Calculated properties

Within PBE0, a Ca dopant on a La site (Ca_La) in rhombohedral LaAlO3 is found to have a (1+/0) donor level above the valence band of 0.49 eV and a (0/1−) acceptor level above the valence band of 0.63 eV.
BaIrAl9 (P6_3/mmc) was studied in r2SCAN, where its magnitude of the Ir quadrupole coupling constant equals 91.0 MHz and its highest nuclear quadrupole resonance frequency of iridium equals 45.5 MHz.
CaTi2Ir2 (I4/mmm) was studied in r2SCAN, where its principal EFG component Vzz at the Ir site equals -31.9 ×10²¹ V/m², its EFG asymmetry parameter η at the Ir site equals 0.00, its magnitude of the Ir quadrupole coupling constant equals 629 MHz and its highest nuclear quadrupole resonance frequency of iridium equals 314 MHz.
TiMnGe (P-62m) was studied in r2SCAN with spin–orbit coupling, where its Ti orbital magnetic moment (spin quantization axis along c) equals -0.015 μ_B, its Mn orbital magnetic moment (spin quantization axis along c) equals 0.010 μ_B, its orbital magnetic moment of titanium with spins along [1 −1 0] equals -0.016 μ_B and its orbital magnetic moment of manganese with spins along [1 −1 0] equals 0.011 μ_B.
The 197Au nuclear gamma resonance (NGR) spectrum of Zr4CoAu (P4/mmm) was studied in r2SCAN, where its quadrupole splitting ΔEQ of Au equals -1.94 mm/s, its principal EFG component Vzz at the Au site equals -18.3 ×10²¹ V/m² and its EFG asymmetry parameter η at the Au site equals 0.00.
a Bi2Te3(0001)/MoSe2(0001) junction was studied in r2SCAN+rVV10 with HSE06 band edges, where its ΔEv (Bi2Te3 relative to MoSe2) equals 0.05 eV and its ΔEc (Bi2Te3 relative to MoSe2) equals -1.25 eV.
Within HSE06, CeCl2F (C2/c) is found to have a theoretical direct band gap of 4.76 eV.
Within r2SCAN, La3Ni2RhPt6 (R-3m) is found to have a principal EFG component Vzz at the Pt site of -26.5 ×10²¹ V/m² and an EFG asymmetry parameter η at the Pt site of 0.30.
Within r2SCAN with spin–orbit coupling, FeNi12Zn3 (P4/mmm) is found to have a Fe orbital magnetic moment (spin quantization axis along c) of 0.052 μ_B and a Fe orbital magnetic moment (spin quantization axis along a) of 0.048 μ_B.
Within r2SCAN, the 193Ir Mössbauer spectrum of Y2RhIrZn (Imm2) is found to have a quadrupole splitting ΔEQ of Ir of -5.72 mm/s, a principal EFG component Vzz at the Ir site of -33.7 ×10²¹ V/m² and an EFG asymmetry parameter η at the Ir site of 0.80.
MnFe2Al3 (Pmmm) was studied in r2SCAN, where its magnetic moment equals 0.00 μB/atom.
P-43m Cu3TaTe4(100) on Pm-3m BaSnO3(100) was studied in r2SCAN+rVV10, where its interfacial work of separation equals 0.72 J/m² and its potential step due to the interface dipole equals -0.27 eV.